Calculated properties

[HSE06] Sc₂SnN, (112̄0)-oriented film, around 10 Å in thickness, indices relative to the ordered structure's axes, outermost Sc exchanged for Al: density of electronic states g(E) within roughly 0.2 eV on either side of the Fermi level = 0.249 states/eV per atom
[PET-OMat-S (machine-learned potential)] MoCrC (P3m1) (remark: without LO-TO splitting): highest optical phonon frequency at Γ = 653 cm^-1